Calculated properties

Task: estimate the r2SCAN on HSE06 geometries result for an Al–Ti defect pair (Al<sub>Hf</sub>–Ti<sub>Hf</sub>) in monoclinic HfO<sub>2</sub> (P2<sub>1</sub>/c) (charge 0, spin 1/2, about C1 symmetry, nucleus: O with 1 Ti at 1.89 Å and 2 Hf at 2.12 to 2.21 Å, 2.65 Å from the atom with the most spin) (remark: a lower, rearranged state exists; the sign means little, as η is near 1).
Answer: oxygen-17 quadrupole coupling constant (QCC) 1.92 MHz